| Crystal | Symmetry | System | Functional | Result |
|---|---|---|---|---|
| BaCaGa(101) surface | P4/nmm | t_film = 12.9 Å | PBEsol | average nearest-neighbor distance ⟨dNN⟩ 3.177 Å; distance between the top and bottom atomic planes of the slab 11.40 Å; minimum interatomic distance 3.005 Å |
| Mg2Eu | - | thin (10-10)-oriented layer, ≈11 Å thick, Eu → Ca substitution at the outermost Eu sites | PBEsol | average nearest-neighbor distance ⟨dNN⟩ 3.211 Å; thickness t measured between outermost atomic centres 8.998 Å; shortest interatomic distance between a substituted site and the remainder of the film 3.490 Å |
| Nb2CSe2 | R-3m | free-standing 2D crystal, 3 ML | r²SCAN+D3(BJ) | average nearest-neighbor distance ⟨dNN⟩ 2.392 Å; thickness t measured between outermost atomic centres 23.97 Å; mean interlayer distance 9.041 Å |
| LaAgZn2 | Fm-3m | (110) surface, 9.7 Å film | r2SCAN | average nearest-neighbor distance ⟨dNN⟩ 2.894 Å; distance between the top and bottom atomic planes of the slab 8.305 Å; minimum interatomic distance 2.786 Å |
| TaTi2O6(001) surface | P42/mnm | t_film = 4.5 Å | r2SCAN | average nearest-neighbor distance ⟨dNN⟩ 1.895 Å; distance between the top and bottom atomic planes of the slab 2.829 Å; minimum interatomic distance 1.885 Å |
| Ta3NbC(110) surface | C2/m | t_film = 9.4 Å | r2SCAN | average nearest-neighbor distance ⟨dNN⟩ 2.332 Å; distance between the top and bottom atomic planes of the slab 8.722 Å; minimum interatomic distance 2.039 Å |
| ordered In0.5Al0.5P0.5Sb0.5(11-20) surface | P3m1 | t_film = 6.3 Å | HSE06 | average nearest-neighbor distance ⟨dNN⟩ 2.511 Å; distance between the top and bottom atomic planes of the slab 5.201 Å; minimum interatomic distance 2.303 Å |
| EuIn4 | - | thin (110)-oriented layer, ≈9 Å thick, In → Tl substitution at the outermost In sites | PBEsol | average nearest-neighbor distance ⟨dNN⟩ 3.018 Å; thickness t measured between outermost atomic centres 8.670 Å; shortest interatomic distance between a substituted site and the remainder of the film 3.053 Å |
| Zr4NiBi2(101) surface | I4/mcm | t_film = 11.5 Å | r2SCAN | average nearest-neighbor distance ⟨dNN⟩ 2.729 Å; distance between the top and bottom atomic planes of the slab 10.52 Å; minimum interatomic distance 2.472 Å |
| Pd6BBi2(111) surface | Fm-3m | t_film = 9.6 Å | r2SCAN | average nearest-neighbor distance ⟨dNN⟩ 2.285 Å; distance between the top and bottom atomic planes of the slab 7.587 Å; minimum interatomic distance 2.076 Å |
| Ti2NbIn(110) surface | Fm-3m | t_film = 6.9 Å | r2SCAN | average nearest-neighbor distance ⟨dNN⟩ 2.800 Å; distance between the top and bottom atomic planes of the slab 4.763 Å; minimum interatomic distance 2.753 Å |
| CaIrIn4(001) surface | Pmma | t_film = 14.9 Å | r2SCAN | average nearest-neighbor distance ⟨dNN⟩ 2.816 Å; distance between the top and bottom atomic planes of the slab 13.11 Å; minimum interatomic distance 2.621 Å |